Calculated properties

3C-SiC (F-43m), vanadium (V, which isn't a vacancy) on Si's site, 3C polytype, charge 0, spin 1/2, about D2d symmetry, nucleus: V with 4 C at 1.96 Å, part of the defect and with the most spin by PBEsol on HSE06 geometries (remark: not checked against measurements; not a gapped ground state in this method) → ⁵¹V nuclear quadrupole coupling constant (NQCC) -4.04 MHz